DFT results

According to r2SCAN on HSE06 geometries, Co at a substitutional site (Co_C) in cubic diamond (C) (charge -2, spin 3/2, about Td symmetry, nucleus: C with 4 C at 1.52 to 1.55 Å, 3.92 Å from the atom with the most spin, mean of 12 alike) (remark: in a test radical the isotropic part was over 25% off the all-electron value) has a ¹³C Fermi contact term a of 10.0 MHz and a b(¹³C) (where A∥ = a + 2b) of 0.85 MHz.
According to rev-vdW-DF2, NO adsorbed on Si-terminated HfSi(210) (axes b < c < a) has a nearest surface Si distance from adsorbate N of 1.82 Å, a nearest surface Hf distance from adsorbate N of 2.14 Å, a nearest surface Hf distance from adsorbate O of 2.02 Å and an intra-adsorbate N–O bond length of 1.44 Å.
At the DFT-r2SCAN level, Mo5Si3 [I4/mcm, No. 140] (W5Si3 structure, sheared on the (110) plane in the [001] direction, all other stresses zero) (remark: not checked against measurements) shows a γ_eng at τ_peak of 26.3 %.
According to LAK on r2SCAN geometries, an O atom (bonded to 4 Zn; 2.97 Å from the defect) at an O vacancy holding one H (charge +1; as H on metal; the missing O was bonded to 1 Ga and 3 Zn; nearest metals Zn at 1.7 Å, Zn at 2.1 Å, Zn at 2.2 Å, Ga at 3.0 Å and Zn at 3.4 Å) in amorphous Ga-Zn oxide (Ga:Zn = 1:5) (remark: such values missed their lab check; a learned potential made the glass) has a ¹⁷O quadrupole coupling constant (C_Q) of -1.30 MHz.
At the r2SCAN+rVV10 level, the band of the wag of CH2 bonded to C and two Ru (the lower in wavenumber of 2 such; one mode per cell) at the reacting site after the step Et* → CH2=CH2* + H* (earlier: Et is adsorbed alone) on uncovered (0001) face of ruthenium (1.0 nm² supercell) (remark: not checked against measurements; the product may have lower forms) shows an infrared intensity per cell for polarization perpendicular to the surface of 0.7 km/mol.
According to PBE0-D3(BJ)/SMD//B3LYP-D4, H3O⁺-assisted cleavage of the Ga–O bond by HF in water for the Ga(OH)F(H2O)-OGa(OH)2(H2O) cluster model of Ga2O3 (with 3 extra waters treated explicitly, 1 mol L⁻¹ preassembled etchant, metal first coordinates the incoming group) (remark: this method missed its lab check; the change with temperature is unreliable; the metal has fewer neighbors than in many solids, so may react far more easily than its film; the metal may hold too few waters; ωB97M-V's barriers on metals are below measured ones; forms with a further bridge, which can be much lower, were left out) has a log10 of the per-bond transition state theory rate in s⁻¹ at 80 °C with 1 M preformed etchant complex of 8.2.
According to DFT-r2SCAN, an O atom (bonded to 2 In and 1 Ga; 3.87 Å from the defect) at an O vacancy holding one H (charge -1; as H on metal; the missing O was bonded to 2 In and 2 Ga; nearest metals In at 1.9 Å, Ga at 2.1 Å, In at 2.2 Å, Ga at 2.3 Å and Ga at 3.4 Å) in amorphous In-Ga oxide (In:Ga = 2:1) (remark: not checked against measurements; a learned potential made the glass; it may ionize in a larger cell; metals trap two of the electrons, and in HSE06 such forms are almost never as stable as charge +1; includes a lasting rearrangement of the glass; without the cell's charged background, about 0.2 eV higher per unit of positive charge; with the core hole its sign may differ) has an initial-state chemical shift of the O 1s binding energy from its mean in the defect-free film of -0.24 eV and an initial-state ΔBE(O 1s) vs. the same atom without the defect of -0.12 eV.
At the PBEsol on HSE06 geometries level, the Ca–vacancy complex (Ca_Zr–V_O) in m-ZrO2 (charge -1, spin 1/2, on the O site with 3 Zr at a mean 2.09 Å, about C1 symmetry, nucleus: Zr with 7 O at 2.06 to 2.27 Å, 3.4 Å from the atom with the most spin) (remark: hardly checked against measurements for such a metal; much of the isotropic part may be the PAW potential's error; the isotropic part is numerically unsure by about 3 MHz; the orbital term is left out, and may be large; the isotropic part lacks core polarization) shows an a_iso(⁹¹Zr) of -8.98 MHz.
According to HISS, C on O's site near the interface of amorphous HfO2 on amorphous In2O3 (6.4 Å into the amorphous In2O3 from interface 1) (remark: one site in one model; one charge is only metastable; includes a wider rearrangement of the stack; a lower state of another sort isn't counted; an unsure charge correction; the same calculation in HSE06 missed its lab check) has a +6/+5 trap level above the valence band edge of amorphous In2O3 of 4.94 eV.
According to DFT (LDA), the SnSSe/ZrSe2 heterobilayer (SnSSe on top, ordered S-Sn-Se from the bottom) at the midpoint between the AbC AbC and AbC BcA stackings (sites labeled bottom to top, uppercase for anions and lowercase for cations, strained to the same lattice parameter) (remark: not checked against measurements; rough, as the gap is nearly or fully closed) has an energy difference ΔE from the AbC AbC configuration of 38.99 meV per unit cell, an interlayer separation measured between the facing planes of atoms of 2.917 Å and a potential step (top vacuum minus bottom vacuum) of 192.5 mV.
According to transition-state theory with Eckart tunneling on r2SCAN-D4//ωB97X-D3(BJ), the gas-phase ligand exchange Ti(CH3)2Cp2 + Zn(C2H5)2 → Ti(C2H5)(CH3)Cp2 + Zn(C2H5)(CH3) (remark: not checked against measurements) has a log10 rate constant (cm3 molecule-1 s-1, 100 °C, high-P limit) of -29.0, a log10 rate constant (cm3 molecule-1 s-1, 200 °C, high-P limit) of -26.5, a log10 rate constant (cm3 molecule-1 s-1, 300 °C, high-P limit) of -24.9 and a log10 rate constant (cm3 molecule-1 s-1, 400 °C, high-P limit) of -23.7.
According to PW6B95-D3(BJ)//ωB97X-D3(BJ), the gas-phase protolysis Ru(OH)F4 + H2O → Ru(OH)2F3 + HF (remark: the same calculation in ωB97M-V missed its lab check on activation energies; spin-contaminated) has an enthalpy of the doublet transition state relative to the separated reactants at 298 K of 0.6 kJ/mol.
At the ωB97X-D3(BJ) level, the gas-phase complex formed between HfCl4 and (CH3)3CNH2 before protolysis releases HCl and leaves Hf((CH3)3CNH)Cl3 (2S+1 = 1) shows a r(H–Cl) for the bond made in the reaction of 2.67 Å and a Mayer bond order of the new H–Cl bond made by the reaction of 0.00.
According to HSE06+D3(BJ)//r2SCAN+rVV10, an adsorbed Pd2 cluster on otherwise adsorbate-free wurtzite ZnO(10-10) (lowest-energy isomer identified, without surface reaction) (remark: the same calculation in r2SCAN+rVV10 missed its lab check) has an energy gain per atom on clustering of isolated adatoms (positive if clustering is favorable) of 0.24 eV, a binding energy of one atom to the rest of the adsorbed cluster, relative to an isolated adatom (positive if bound) of 0.48 eV and a per-atom atomization energy of the supported cluster, to free atoms and the bare surface of 1.99 eV.
At the RPBE on rescaled r2SCAN geometries level, fluorine trapped by the tungsten vacancy in WSi2 [I4/mmm, No. 139] (relative to the defect-free crystal, F adjacent to 1 Si, HF as F source and H2 as by-product, pure W as reservoir for the removed W) (remark: not checked against measurements; vacancy energies converge slowly with the cell's size in this crystal) shows a solution energy without ZPE correction of 4.40 eV and a ZPE-corrected solution energy (ZPE from r2SCAN) of 4.35 eV.
At the DFT-PBEsol level, the band of the torsion of CH3 bonded to two Mo and Pt (mixed with the symmetric Mo-C stretch of CH3 bonded to two Mo and Pt; one mode per cell) at the reacting site after the step Pt(MeCp)Me3 → Pt(MeCp)Me2* + Me* on uncovered (110) face of molybdenum (1.1 nm² supercell) (remark: such values missed their lab check in r2SCAN+rVV10; other bonds also changed, which the equation doesn't show; the product may have lower forms) shows a harmonic frequency of 421 cm^-1.
According to DFT (LDA), HfO2 (polar orthorhombic, No. 29) doped with La and P on 6.25% and 6.25% of the cation sites respectively (zero external stress, single Hf28La2P2O64 SQS cell, concerted ferroelectric switching via tetragonal geometry) (remark: not checked against measurements; the polar phase is strongly distorted; the tetragonal structure is no minimum here, so the path may pass by others) has a ΔEsw (switching barrier) of 40.7 meV per formula unit, an energy difference between the reversed and initial states at fixed dopant positions of -22.5 meV per formula unit and a ferroelectric polarization Ps along c, half of the total reversal 2P_s of 38.1 μC/cm2.
According to r2SCAN on HSE06 geometries, the C–Ge complex (C_Si–Ge_Si) in β-Si3N4 (charge +1, spin 1/2, about C1 symmetry, nucleus: C with 3 N at 1.38 to 1.40 Å, part of the defect, 2.55 Å from the atom with the most spin) (remark: in a test radical the isotropic part was over 25% off the all-electron value) has a ¹³C Fermi contact term a of 0.23 MHz and a b(¹³C) (where A∥ = a + 2b) of 0.77 MHz.
At the DFT-r2SCAN level, a Ga atom (bonded to 4 O; 3.50 Å from the defect) at interstitial H (charge -1; as a hydroxyl; nearest metals Ga at 2.5 Å, Zn at 2.5 Å, Zn at 2.5 Å, Ga at 3.0 Å and Ga at 3.0 Å) in amorphous gallium zinc oxide with an atomic Ga:Zn ratio of 2:1 (remark: not checked against measurements; a learned potential made the glass; metals trap two of the electrons; includes a lasting rearrangement of the glass; without the cell's charged background, about 0.2 eV higher per unit of positive charge; with the core hole its sign may differ) shows an initial-state chemical shift of the Ga 1s binding energy from its mean in the defect-free film of -0.12 eV and an initial-state ΔBE(Ga 1s) vs. the same atom without the defect of 0.07 eV.
According to DFT (LDA), polar orthorhombic (Pca21) HfO2 with Sr on 3.12% of the cation sites and compensating vacancies on 1.56% of the O sites (clamped to the polar phase's (001) plane at +2% biaxial strain, in its own lowest orientation, one quasi-random Hf31SrO63 cell) (remark: not checked against measurements) has a calculated band gap (counting any defect levels) of 3.66 eV.
According to r2SCAN-D4//ωB97X-D3(BJ), the gas-phase dissociative electron attachment e⁻ + Cu(acac)(PMe3) → Cu(acac)⁻ + PMe3 (acac: acetylacetonato) (remark: not checked against measurements) has an Eth (thermochemical, 0 K) of 1.59 eV.
According to optB88-vdW//rev-vdW-DF2, the reaction Ru(CH3CH(CH2)CH3)Cl(CO)3* → RuCl(CO)3* + CH3CH(CH2)CH3* on Al/Ru-terminated RuAl(110) (remark: the same calculation in rev-vdW-DF2 missed its lab check; a ligand is bound by another atom than usual; only an estimate, as no saddle converged) has a forward activation barrier from the adsorbed reactant of 1.75 eV.
At the r2SCAN+rVV10 level, Sn:Hf0.5Zr0.5O2 in the non-polar Pbcn phase, 6.25% Sn on cation sites (epitaxially strained to the (111) plane of the polar phase at +2% biaxial strain, in its own lowest-energy orientation, single Hf15Zr15Sn2O64 SQS) shows a mean Bader charge on Sn atoms of 2.61 e, a mean Bader charge on Hf atoms of 2.74 e, a mean Bader charge on Zr atoms of 2.70 e and a mean Bader charge on O atoms of -1.36 e.
According to DFT-r2SCAN, an O atom (bonded to 1 In and 2 Zn; 1.71 Å from the defect) at interstitial H (charge +1; as a hydroxyl; nearest metals Zn at 2.5 Å, In at 2.6 Å, In at 2.6 Å, Zn at 2.7 Å and In at 2.8 Å) in amorphous indium zinc oxide with an atomic In:Zn ratio of 2:1 (remark: such values missed their lab check; a learned potential made the glass) has a ¹⁷O quadrupole coupling constant (C_Q) of 4.71 MHz and an asymmetry parameter η of the electric field gradient tensor of 0.40.
At the r2SCAN on HSE06 geometries level, F on O's site next to Y on Hf's site in HfZrO4 [Pc] (polar orthorhombic phase, Hf and Zr in alternate (001) planes, charge +1, spin 1/2, on the O site with 2 Hf and 1 Zr at a mean 2.11 Å, about C1 symmetry, nucleus: Zr with 7 O at 2.09 to 2.26 Å, 2.12 Å from the atom with the most spin) (remark: a lower, rearranged state exists; the isotropic part is numerically unsure by about 3 MHz; the isotropic part lacks core polarization; in a test radical the isotropic part was over 25% off the all-electron value) shows an a_iso(⁹¹Zr) of 9.84 MHz.
According to r2SCAN+rVV10, the band of the bend of OH bonded to two Al (mixed with the Si-O stretch of O bonded to two Al and Si; the higher in wavenumber of 2 such; 7 modes per cell) at the reacting site before the step O-SiMe3* + ZnEt2 → O-ZnEt* + SiMe3Et (earlier: SiMe3(NMe2) binds at O-H and loses NMe2 as HNMe2) on hydroxylated α-Al2O3(0001) surface with 15.3 bridging OH groups per nm² (1.4 nm² supercell) has a relative contribution of the named vibration to the band of 76 %.
According to r2SCAN+rVV10, the band of the symmetric La-O stretch of OH bonded to Hf and two La (one mode per cell) at the reacting site after the step O-H* + O-HfCl3* → (O)2HfCl2* + HCl (earlier: HfCl4 binds at O-H and loses Cl as HCl) on hydroxyl-covered (0001) facet of hexagonal-phase La2O3 (10.0 OH/nm²) (1.2 nm² supercell) (remark: one of several forms of this termination; the product may have lower forms; less sure, as it couples to atoms that were held) has a relative contribution of the named vibration to the band of 33 %.
At the HISS level, interstitial O in amorphous InGaZnO4 of low density (5.53 g/cm³) (remark: a learned potential made the glass; not checked against measurements; it may sooner change its charge at most sites; a lower hop is often missed) shows a standard deviation over sites of the lowest single-hop barrier (charge 0, the O-O bond passes to another pair of O) of 0.24 eV.
According to DFT-HSE06, the C–Na complex (C_Si–Na_i) in quartz (SiO2) [P3221, No. 154] (most stable geometry for each charge state) (remark: not checked against measurements) has a (1+/0) level relative to the valence band maximum of 5.53 eV, a pressure derivative of the (+1/0) level position above the valence-band maximum of 226 meV/GPa and a pressure coefficient of EC − ε(+1/0) of -121 meV/GPa.
At the DFT-HSE06 level, an O vacancy with 2 N in place of 2 O beside it near the interface of orthorhombic Hf0.5Zr0.5O2(100) on amorphous SiO2 (orthorhombic Hf0.5Zr0.5O2 side, distance to interface 1 = 0.7 Å) (remark: one site in one model; this method missed its lab check) shows a 14N isotropic hyperfine interaction at the main spin-bearing atom, charge state +1 of 20.1 MHz.
According to ωB97X-D3(BJ), the gas-phase protonolysis TS for Mo(CH2CHCH2)4 + HI → Mo(CH2CHCH2)3I + CH3CHCH2 (elementary reaction 2 of 2 in the spin-singlet route) has a length of the Mo–C bond that is cleaved in the reaction of 2.60 Å, a Mayer bond order of the Mo–C bond broken in the reaction of 0.86, a length of the H–I bond that is cleaved in the reaction of 3.84 Å, a Mayer bond order of the H–I bond broken in the reaction of 0.00, a r(Mo–I) for the bond made in the reaction of 4.52 Å and a Mayer bond order of the new Mo–I bond made by the reaction of 0.06.
According to HISS, a Si dangling bond (backed by three O) with added O near the interface of SiO2 on Si0.5Ge0.5(001) strained to Si (in the amorphous SiO2, 3.2 Å away from interface 2) (remark: one site in one model; shallow levels aren't counted; a lower structure may be missing; the passivant also bonds to other atoms) has a charge state stable throughout the band gap of Si0.5Ge0.5 of -1 e.